Simulation summary

## CdLu, (110) surface slab, thickness ≈ 13 Å, In substituted for the outermost Cd
HSE06 hybrid DFT results
theoretical Eg: 0.0 eV

## BaPdInSn2, (100) film, about 10 Å thick (on the ordered crystal's own axes), with Al for the outermost In
DFT-LDA results
density of states within about 0.2 eV of the Fermi energy: 0.575 states/eV per atom

## NiLuLiGe (space group F4̄3m, #216), substitutional Na on the Li site, 1 of 8 replaced
HSE06 hybrid DFT results
remark: doubtful
theoretical widest band gap in the vicinity of the Fermi level: 0.719 eV

## ScGeSe (space group P4/nmm, #129)
PET-OMat-S (machine-learned potential) results
formation energy: -1.1 eV atom⁻¹

## Ti3AuC (space group Pm-3m), Si substituting for C, 1 in 8
r2SCAN meta-GGA results
energy of substitution: 4.8 eV

## alpha-Rb2Te (space group Pnma), (010) surface, 5.5 Å film
r2SCAN meta-GGA results
electron affinity: 0.8 eV
lab value: Rb2Te (phase not stated): electron affinity = 0.5 eV

## TaMg₂N₃ (space group C2/m, #12)
optPBE-vdW results
volume: 11 A^3/atom

## rhombohedral NdOF, (0001)-oriented surface, slab thickness = 6.5 Å
HSE06 hybrid DFT results
electron affinity: 1.6 eV

## AlAg, (100) surface slab, film thickness ~9 Å, {110}-oriented with respect to the parent cubic axes, In in place of the outermost Al
DFT (PBEsol) results
mean nearest-neighbour distance: 2.759 angstrom
vertical distance between the top and bottom atoms: 7.963 angstrom
distance from a substituted site to the nearest host atom in the film: 3.024 angstrom

## ThCaRb₂Se₄ (space group P2/m, #10), neutral Th self-interstitial, 32-atom cell, μi = μi(pure element)
PET-OMat-S (machine-learned potential) results
formation energy E_f: 3.4 eV

## SrSn5Te6 (space group C2/m), (010) surface, 20.2 Å film
DFT (PBEsol) results
theoretical Eg: 0.3 eV

## Al₂SiS (space group I4̄2d, #122), (110)-oriented surface, slab thickness = 7.8 Å
HISS results
theoretical Eg: 1.5 eV

## GaMg₂ (space group P6₃/mmc, #194), (101̄1)-oriented surface, slab thickness = 10.6 Å
r2SCAN meta-GGA results
mean nearest-neighbour distance: 2.856 angstrom
film thickness (nucleus to nucleus): 9.465 angstrom
shortest interatomic distance d_min: 2.805 angstrom

## cubic perovskite FeSrO₃, neutral Fe-site vacancy, 35 atoms per supercell
r2SCAN meta-GGA results
mean outward relaxation of the nearest neighbours around the defect: 0.195 angstrom
largest atomic shift in the host crystal: 0.198 angstrom

## Pt₂NbSeS₂Te₃ (space group Cm, #8)
HSE06 hybrid DFT results
remark: doubtful: it includes the strain energy of another functional's geometry
formation energy: -0.5 eV atom⁻¹

## α-cristobalite SiO₂ (space group P4₁2₁2, #92), substitutional Zn on the Si site, 1 of 8 replaced
r²SCAN-L results
remark: doubtful: it includes the strain energy of another functional's geometry
energy of substitution: 8.8 eV